crystal & symmetry & system & method & computed minimum vertical band gap [eV] \\
\hline
ordered LiTa$_{0.5}$Nb$_{0.5}$O$_3$ & R$\bar{3}$ & -1.5% biaxial strain in the (11-20) plane & optB88-vdW & 2.983 \\
ordered Hg$_{0.375}$Zn$_{0.625}$S & P3m1 & +1% biaxial strain in the (0001) plane & HSE06@PBE & 1.440 \\
HfZrSnSe$_6$ & P3m1 & +2% biaxial strain in the (0001) plane & PBE0@PBE & 2.501 \\
Hf2TiS3Se3 & P3m1 & +2.4% biaxial strain in the (0001) plane, other dimensions held & r2SCAN0 & 1.837 \\